DFT results

crystal & system & method & remark & result \\
\hline
amorphous MoO3 with 4.1 OH per nm² (a model of molybdenum's native oxide), carrying the product of Ru(dmbd)(CO)3 → Ru(dmbd)(CO)2* + CO & reaction Ru(dmbd)(CO)2* + H2 → Ru(dmbd)(CO)2(H2) (which leaves the surface), lateral cell area: 1.46 nm² & rev-vdW-DF2//r2SCAN+rVV10 & not checked against measurements; a structure isn't fully relaxed; its electronic state is in doubt; one patch of a glass that a learned potential made; the precursor's own reaction is doubtful & ΔE, separated reactants → adsorbed products 0.49 eV; ΔE_des (gaseous product) 0.75 eV \\
bare ruthenium(0001) & reaction C6H17N2Si* → CH2* + C5H15N2Si* at a full inhibitor layer of bis(dimethylamino)dimethylsilane (bound by SiMe2(NMe2)2 → SiC6H17N2* + ½ H2; 1.9 per nm²), lateral cell area: 1.57 nm² & r2SCAN+rVV10 & this method missed its lab check on layers' densities and losses; the products may lie far above their lowest places & E_rxn, adsorbed final state -0.36 eV \\
Si(100)-2×1:H, with a single H on every dimer atom & reaction Si-H* + Hf(OiPr)4 → Si-Hf(OiPr)3* + iPrOH (Hf(OiPr)4 = tetraisopropoxohafnium), lateral cell area: 2.36 nm² & r2SCAN+rVV10 & not checked against measurements & ΔE, separated reactants → adsorbed products -0.01 eV; net reaction energy with reactants and products at infinite separation 0.57 eV; ΔE_des (gaseous product) 0.58 eV \\
α-cristobalite SiO2(101) with 4.9 Q³ silanols per nm² & reaction O-[C3H9Si]* + MoCl5 → O-MoCl4* + [C3H9Si]Cl at a full inhibitor layer of (dimethylamino)trimethylsilane (bound by SiMe3(NMe2) + H* → SiC3H9* + C2H7N; 2.5 per nm²), lateral cell area: 1.63 nm² & optB88-vdW//r2SCAN+rVV10 & not checked against measurements & ΔE, separated reactants → adsorbed products 0.08 eV; net reaction energy with reactants and products at infinite separation 0.01 eV \\
bare tungsten(110) & reaction MoCl5 → MoCl4* + Cl* at a full inhibitor layer of phenol (bound by phenol → C6H5O* + ½ H2; 2.7 per nm²), lateral cell area: 1.48 nm² & optB88-vdW//r2SCAN+rVV10 & not checked against measurements; other bonds change too; the inhibitors move aside, over an unknown barrier & ΔE, separated reactants → adsorbed products -1.60 eV \\
amorphous Si3N4 with 4.3 NH2 and 4.3 NH per nm² & reaction Ru(tmm)(CO)3 → Ru(tmm)(CO)2* + CO (Ru(tmm)(CO)3 = tricarbonyl(trimethylenemethane)ruthenium) at a full inhibitor layer of pinacolborane (bound by HBpin + H* → BC6H12O2* + H2; 1.7 per nm²), 1.16 nm² cell & optB88-vdW//r2SCAN+rVV10 & not checked against measurements; a spectator ligand has slipped on or left its metal; its edge-sharing tetrahedra may be unusually reactive; one patch of a glass that a learned potential made; the slab has a lower form & ΔE, separated reactants → adsorbed products 1.39 eV; net reaction energy with reactants and products at infinite separation 1.68 eV \\
bare copper(111) & reaction Ru(chd)(CO)3 → Ru(CO)3* + chd* (Ru(chd)(CO)3 = tricarbonyl(1,3-cyclohexadiene)ruthenium) at a full inhibitor layer of acetylacetone (enol) (bound by Hacac → C5H7O2* + ½ H2; 2.7 per nm²), less one molecule per cell,, lateral cell area: 1.48 nm² & optB88-vdW//r2SCAN+rVV10 & not checked against measurements; the inhibitors move aside, over an unknown barrier & ΔE, separated reactants → adsorbed products -0.96 eV \\
Si0.5Ge0.5(100)-(2×1):H (1 H per dimer atom) & reaction Ge-H* + Ru(dmbd)(CO)3 → Ge-Ru(CO)3(dmbd·H)* (Ru(dmbd)(CO)3 = tricarbonyl(2,3-dimethylbutadiene)ruthenium), lateral cell area: 1.22 nm² & ωB97M-V//r2SCAN+rVV10 & not checked against measurements; one random arrangement of the alloy & ΔE, separated reactants → adsorbed products -0.58 eV \\